## Cs7Cd3Br13 (space group #140)
r²SCAN results
r2SCAN gap without the coupling: 3.67 eV

## Ba2SrU3N8 (space group #160)
r²SCAN results
r2SCAN gap without the coupling: 1.45 eV

## Rb3Au3Sb2 (space group R-3m)
r²SCAN results
r2SCAN gap without the coupling: 1.31 eV

## Sc(NO3)3 (space group #14)
r²SCAN results
r2SCAN gap without the coupling: 3.71 eV

## Bi2MgTiO6 (space group P4mm)
r²SCAN results
r2SCAN gap without the coupling: 1.74 eV

## Ca2B5O9Br (space group Pnn2)
r²SCAN results
r2SCAN gap without the coupling: 5.90 eV

## AgSb2 (space group #14)
r²SCAN results
r2SCAN gap without the coupling: 0.55 eV

## 6H-PbI2 (space group #156)
r²SCAN results
r2SCAN gap without the coupling: 2.63 eV
experimental value: PbI2 (P-3m1): band gap 2.3 eV

## InO2H (space group #58)
r²SCAN results
r2SCAN gap without the coupling: 2.68 eV
experimental value: InO2H (phase not stated): band gap 3.7 eV

## K7SrBi2B15O30 (space group #155)
r²SCAN results
r2SCAN gap without the coupling: 3.90 eV

## CsMoO3(IO3) (space group #33)
r²SCAN results
r2SCAN gap without the coupling: 2.86 eV
experimental value: band gap 3.1 eV (approximate)

## NaPd2S3 (space group #164)
r²SCAN results
r2SCAN gap without the coupling: 0.95 eV

## YBS3 (space group #14)
r²SCAN results
r2SCAN gap without the coupling: 2.27 eV

## AgCd2GaSe4 (space group Cm)
r²SCAN results
r2SCAN gap without the coupling: 0.15 eV
experimental value: AgCd2GaSe4 (phase not stated): band gap 1.74 eV (77 K, approximate value)

## MgAl2H8 (space group #164)
r²SCAN results
r2SCAN gap without the coupling: 5.19 eV

## Ba4ZrAs4 (space group #137)
r²SCAN results
r2SCAN gap without the coupling: 1.16 eV